Simulation summary

C4H7I2NSe2 [Cc] by HSE => calculated lowest direct bandgap 3.204 eV, harmonic mean of the directional hole effective masses 4.703 m_e